{"formula": "S at the coincidence interface of Ru(0001) with Ta-terminated WC-type TaN(0001)", "case": "one solute atom per 1.01 nm², matched at 16:13 surface cells, rotated by 13.9°, TaN strained by 2.2% and 2.2%", "xc": "r2SCAN", "remark": "not checked against measurements; an idealized interface, with no sites tried inside the TaN", "segregation energy from a substitutional site in bulk Ru (negative if bound) (most stable site) [eV]": -1.83}
{"formula": "S solute at the Ru(0001)∥BLG coincidence-lattice interface", "case": "1 solute atom/0.82 nm², supercell matching 13:16 surface cells, rotation θ = 13.9°, ε(graphene) = -1%, -1%", "xc": "r2SCAN+rVV10", "remark": "not checked against measurements; an idealized interface, with no sites tried inside the graphene", "segregation energy from a substitutional site in bulk Ru (negative if bound) (most stable site) [eV]": -2.63}
{"formula": "Nb at the (11-22)[1-100] symmetric tilt grain boundary in hcp Ru", "case": "one solute atom per 0.95 nm²", "xc": "RPBE", "remark": "the same calculation in r2SCAN missed its lab check", "segregation energy from a substitutional site in bulk Ru (negative if bound) (most stable site) [eV]": -0.32}
{"formula": "Al at the coincidence interface of Ru(0001) with O-terminated α-quartz SiO2(0001)", "case": "one solute atom per 0.82 nm², matched at 13:4 surface cells, rotated by 13.9°, SiO2 strained by -0.9% and -0.9%", "xc": "PBEsol", "remark": "not checked against measurements; an idealized interface, with no sites tried inside the SiO2; may depend strongly on the coverage", "segregation energy from a substitutional site in bulk Ru (negative if bound) (most stable site) [eV]": -2.59}
{"formula": "Ni impurity at the Ru(0001)/Ti(0001) CSL interface", "case": "solute coverage 1 atom per 1.01 nm², 16:13 coincidence cell, 13.9° rotation, Ti strained 2.2% and 2.2%", "xc": "r2SCAN", "remark": "not checked against measurements; an idealized interface, with no sites tried inside the Ti", "segregation energy from a substitutional site in bulk Ru (negative if bound) (most stable site) [eV]": -0.64}
{"formula": "Cl at the coincidence interface of Ru(0001) with bcc Ta(110)", "case": "substituting on the most open Ru site, one solute atom per 0.76 nm², matched at 6:5 surface cells, rotated by 19.5°, Ta strained by 0.2% and -1.8%", "xc": "r2SCAN", "remark": "not checked against measurements; an idealized interface, with no sites tried inside the Ta", "segregation energy from a substitutional site in bulk Ru (negative if bound) [eV]": -1.58}